formula; space group; system; theory; remark; result; experiment
monoclinic MgSrO₄; C2; +1.5% biaxial strain in the (100) plane, other dimensions held; GGA-PBEsol; -; "hole mass (harmonic mean over directions) 1.809 m_e; median energy of the optical transitions 9.328 eV; energy relative to the unstrained cell 3.417 meV/atom; mean in-plane stress, positive in tension 3.387 GPa"; -
half-Heusler NiTiGe; F4̄3m; +0.8% uniaxial strain along [111]; HLE16; -; hole mass (harmonic mean over directions) 1.089 m_e; -
monoclinic Bi₃SbSe₃; P2₁/m; -; GGA-PBEsol; -; hole mass (harmonic mean over directions) 0.106 m_e; -
monoclinic Al₂Se₃S₂; Cm; on the lattice of Ga2Se3S2; mTASK; -; hole mass (harmonic mean over directions) 1.535 m_e; -
orthorhombic CdMg₂Se₂Te; Cmc2₁; -; r²SCAN; -; hole mass (harmonic mean over directions) 0.536 m_e; -
tetragonal CuBGeS₄; I4̄; -; GGA-PBEsol; doubtful; hole mass (harmonic mean over directions) 0.481 m_e; -
Ca2LaCuSe4; Cmmm; -; r²SCAN; doubtful; hole mass (harmonic mean over directions) 0.652 m_e; -
trigonal Cd₃MgSSe₃; P3m1; -; r2SCAN+rVV10; -; hole mass (harmonic mean over directions) 0.367 m_e; -
orthorhombic carbon ditelluride (CTe₂); Pbcn; -; MS1; doubtful; hole mass (harmonic mean over directions) 0.400 m_e; -
chalcopyrite copper aluminium disulphide; I4̄2d; -0.5% biaxial strain in the (001) plane; r²SCAN; -; "hole mass (harmonic mean over directions) 0.870 m_e; energy relative to the unstrained cell 0.330 meV/atom; mean in-plane stress, positive in tension -0.504 GPa"; unstrained CuAlS2 (I-42d): hole mass = 1.1 m_e (single crystal, heavy holes, topmost valence band V1, from exciton translation mass 1.0-1.3, exciton reflectivity analysis)
CSe2; Cmce; at 4 GPa; rVV10; -; "hole mass (harmonic mean over directions) 0.363 m_e; shear modulus (Hill average) 10.51 GPa; Young's modulus (Hill average) 28.24 GPa; Poisson's ratio (Hill average) 0.344"; -
cubic MoSnCu₆S₈; F4̄3m; at 8 GPa; GLLB-SC; -; hole mass (harmonic mean over directions) 0.512 m_e; -
rhombohedral BiYMg₂O₆; R3; -; HSE; doubtful; hole mass (harmonic mean over directions) 4.066 m_e; -
orthorhombic MoBiN₃; Ama2; -1% uniaxial strain along [100]; r²SCAN; -; "hole mass (harmonic mean over directions) 0.446 m_e; energy relative to the unstrained cell 1.005 meV/atom; uniaxial stress, positive in tension -2.026 GPa"; -
La2GeCl2; R-3m; +1.6% biaxial strain in the (0001) plane; rev-vdW-DF2; -; "hole mass (harmonic mean over directions) 0.807 m_e; energy relative to the unstrained cell 3.823 meV/atom; mean in-plane stress, positive in tension 1.312 GPa"; -
monoclinic LaCN₂Cl; P2₁/m; -3.6% biaxial strain in the (001) plane, other dimensions held; GGA-PBEsol; doubtful; hole mass (harmonic mean over directions) 0.873 m_e; -
Cd5Pb3S7Te; Cm; -; GLLB-SC; doubtful; hole mass (harmonic mean over directions) 2.091 m_e; -
rhombohedral Al₃SbO₇; R3m; on the lattice of Al3PO7; PBEsol+D3(BJ); -; hole mass (harmonic mean over directions) 1.891 m_e; -
rhombohedral Al₃BAs₄; R3m; -; GGA-PBEsol; -; hole mass (harmonic mean over directions) 0.173 m_e; -
monoclinic AlIn₂TeSe₂; Cm; -3% biaxial strain in the (001) plane, other dimensions held; DFT-LDA; -; hole mass (harmonic mean over directions) 0.284 m_e; -
Mg3TeSe2; Immm; -1% biaxial strain in the (010) plane; GLLB-SC; -; hole mass (harmonic mean over directions) 0.493 m_e; -
rhombohedral InKI₃; R3̄; -; r²SCAN; -; "hole mass (harmonic mean over directions) 0.928 m_e; shear modulus (Hill average) 4.51 GPa; Young's modulus (Hill average) 12.14 GPa; elastic constant C11 19.96 GPa; elastic constant C12 10.10 GPa"; -
monoclinic Al₂GaInN₄; C2/m; -; TASK; -; hole mass (harmonic mean over directions) 0.830 m_e; -
monoclinic C₈H₁₉AlCl₂N₂; P2₁; -; rev-vdW-DF2; doubtful; hole mass (harmonic mean over directions) 6.274 m_e; -